Calculated properties

According to PBEsol on r2SCAN+rVV10 geometries, a freestanding (001)-oriented ZrO₂ thin film 6 cation layers thick, cut from the ferroelectric orthorhombic Pca2_1 phase (polar axis along c, 1×2 supercell (53 Å²) with 2 OH⁻ adsorbed on the positive surface and 2 H⁺ on the negative surface, 2 La substituting for Zr and 1 oxygen vacancy, dopants in the outermost cation layer of the positive polar surface) (remark: not checked against measurements) has a ΔE_sol(La) (hex. La₂O₃ in, monoclinic ZrO₂ out) of -0.681 eV per La.